Computed values

| crystal | space group | theory | K0 [GPa] |
|---|---|---|---|
| CaCo2(P2O7)2 | P1 | r2SCAN+U | 84 |
| AgLaBaSe2S | Cmcm | r2SCAN+rVV10 | 50 |
| Ba2BS6 | P21/c | r2SCAN+rVV10 | 32 |
| SnGa4Au3Ca2 | P-4m2 | r2SCAN | 78 |
| AlCr2V2 | R-3m | r2SCAN | 99 |
| Co4LaCaSi2 | P-6m2 | r2SCAN | 92 |
| Ga2PtPd3La2 | P3m1 | r2SCAN | 96 |
| Al2Ga8Zn | C2/m | r2SCAN | 61 |
| MnZnF4 | P21/c | r2SCAN+U | 104 |
| CCPS | P21/c | r2SCAN+rVV10 | 38 |
| Cs2ZrW3O12 | C2 | r2SCAN | 92 |
| (C2H5N4)(NO3) | Cc | r2SCAN+rVV10 | 19 |
| Ga2AuZr2 | P4/mbm | r2SCAN | 135 |
| YCrAl5 | P4/mmm | r2SCAN | 81 |
| Sn2Cd2As3P | C2 | r2SCAN+rVV10 | 60 |
| IrAlNiO6 | P-31c | r2SCAN+U | 160 |